Calculated properties

We ran PBE on trigonal Y3LuAl2O9 (P31m, trigonal) (remark: doubtful: the cell and its end members may not have kept one structure) and found that its YLuO3–YAlO3 mixing energy (P3m1 endmembers as reference) is -70.07 meV atom⁻¹.